First-principles data

GaF3(01-12) at its sixfold site, reaction Ga* + 3 F* + 3 H(Me2amd)(g) → Ga vacancy + Ga(Me2amd)3(g) + 3 HF(g) (Me2amd = N,N'-dimethylacetamidinate) at a top Ga atom (originally bonded to 6 F), 2.01 nm² cell by r²SCAN+rVV10 (remark: this method missed its lab check on which materials etch) → overall ΔE per removed atom 4.74 eV